Computed values

According to r2SCAN meta-GGA, the Ta-Pt compound TaPt₅ [Cmmm, No. 65] (pressurized to 8 GPa) has a N(E) within ~0.2 eV of EF of 0.675 states/eV per atom.

At the DFT (PBEsol) level, In₂SbSe [P4/mmm, No. 123] (in the In₂SbTe lattice) shows a N(E) within ~0.2 eV of EF of 0.381 states/eV per atom and a Fermi-surface average of vF of 8.898 10⁵ m/s.

According to WC+SOC, SbRh₃ [Pm3̄m, No. 221] (under biaxial strain of +2.4% in the (001) plane) has a N(E) within ~0.2 eV of EF of 0.642 states/eV per atom and a Fermi-surface average of vF of 3.071 10⁵ m/s.

According to DFT-LDA, the lanthanum nitride La₃N₂ [R3̄m, No. 166] has a N(E) within ~0.2 eV of EF of 0.672 states/eV per atom.

At the HSE06 hybrid DFT level, the Ni-In compound NiIn₂ [Fm3̄m, No. 225] (under biaxial strain of +2% in the (001) plane) shows a N(E) within ~0.2 eV of EF of 0.358 states/eV per atom, a Fermi-surface average of vF of 12.17 10⁵ m/s, an energy relative to the unstrained structure of 9.365 meV atom⁻¹ and an average in-plane normal stress (+ tensile, − compressive) of 3.481 GPa.

According to DFT-LDA, the W-Al compound WAl [P6̄m2, No. 187] has a N(E) within ~0.2 eV of EF of 0.609 states/eV per atom and a Fermi-surface average of vF of 6.425 10⁵ m/s.

According to BEEF-vdW, In5Ga [C2/m] has a N(E) within ~0.2 eV of EF of 0.406 states/eV per atom.

At the r2SCAN meta-GGA level, AgCuAl2 [P63mc] (on the lattice of IrCuAl2) shows a N(E) within ~0.2 eV of EF of 0.196 states/eV per atom.

According to DFT (PBEsol), the manganese nitride Mn₆N [P3̄1m, No. 162] (under biaxial strain of -1.6% in the (0001) plane) has a N(E) within ~0.2 eV of EF of 1.047 states/eV per atom, an energy relative to the unstrained structure of 8.821 meV atom⁻¹ and an average in-plane normal stress (+ tensile, − compressive) of -9.338 GPa.

At the TASK level, PtIr₃Ge₂Si₂ [Amm2, No. 38] shows a N(E) within ~0.2 eV of EF of 0.473 states/eV per atom.

At the HSE06 hybrid DFT level, the magnesium tantalum antimonide MgTaSb [P4/nmm, No. 129] (in the MgHfSb lattice) shows a N(E) within ~0.2 eV of EF of 0.397 states/eV per atom.

At the r2SCAN meta-GGA level, the scandium silicide Sc₂Si [Cmcm, No. 63] (in the Y₂Si lattice) shows a N(E) within ~0.2 eV of EF of 0.639 states/eV per atom, a directionally averaged bare plasma frequency of 1.647 eV and a bulk resistivity × MFP, directional mean of 42.96 10⁻¹⁶ Ω m².

According to HISS, the Mn-Pd-Pt compound MnPd₂Pt [P4/mmm, No. 123] has a N(E) within ~0.2 eV of EF of 0.413 states/eV per atom, a spin polarization P close to the Fermi level of -53.90 % and a maximum atom-resolved spin moment of 4.485 μ_B.

At the HSE06 hybrid DFT level, the Ca-Mg-Au-In compound CaMgAu₂In₂ [P3̄m1, No. 164] shows a N(E) within ~0.2 eV of EF of 0.323 states/eV per atom.

At the r2SCAN meta-GGA level, the lanthanum platinum palladium phosphide La₂PtPdP₂ [P6̄m2, No. 187] (under biaxial strain of -2% in the (0001) plane) shows a N(E) within ~0.2 eV of EF of 0.387 states/eV per atom and an average in-plane normal stress (+ tensile, − compressive) of -4.989 GPa.

According to r2SCAN meta-GGA, the Nb-Ir-Cu compound Nb₂IrCu [P4/mmm, No. 123] (in the Nb₂IrPd lattice) has a N(E) within ~0.2 eV of EF of 0.879 states/eV per atom, a Fermi-surface average of vF of 4.504 10⁵ m/s, a directionally averaged bare plasma frequency of 6.210 eV, an intraband plasma energy for polarisation parallel to the basal plane of 6.741 eV, a bare c-axis plasma frequency ωp,c of 4.983 eV and a bulk resistivity × MFP, directional mean of 7.033 10⁻¹⁶ Ω m².

According to DFT (PBEsol), the Au-Cu compound AuCu₄ [I4/m, No. 87] has a N(E) within ~0.2 eV of EF of 0.299 states/eV per atom, a VRH shear modulus G of 45.32 GPa, an isotropic Young's modulus in the Voigt–Reuss–Hill (VRH) scheme of 124.8 GPa, an elastic tensor component C11 of 220.8 GPa, an elastic tensor component C12 of 132.3 GPa and an elastic tensor component C13 of 155.6 GPa.

At the DFT (PBEsol) level, theta-dinickel silicide [P6₃/mmc, No. 194] shows a N(E) within ~0.2 eV of EF of 0.567 states/eV per atom.

According to mBEEF, the Pd-In-Al compound Pd₂InAl [P6₃/mmc, No. 194] has a N(E) within ~0.2 eV of EF of 0.296 states/eV per atom and an energy difference ΔE with respect to the P4/mmm phase of 54.31 meV atom⁻¹.

According to DFT-LDA, VTi₃C₂N₂ [P4/mmm, No. 123] has a N(E) within ~0.2 eV of EF of 0.429 states/eV per atom.

According to MS1, KAgPCl₆ [C2, No. 5] has a N(E) within ~0.2 eV of EF of 0.337 states/eV per atom.

At the DFT-LDA level, the zirconium ruthenium vanadium nitride Zr₂RuVN₄ [P3m1, No. 156] (in the Zr₂NbVN₄ lattice) shows a N(E) within ~0.2 eV of EF of 0.511 states/eV per atom.

At the rMS-RPBEl level, the Ag-Sn compound AgSn₂ [R3̄m, No. 166] shows a N(E) within ~0.2 eV of EF of 0.506 states/eV per atom.

At the HISS level, InAgSn8 [C222] (on the lattice of AgAuSn8) shows a N(E) within ~0.2 eV of EF of 0.418 states/eV per atom.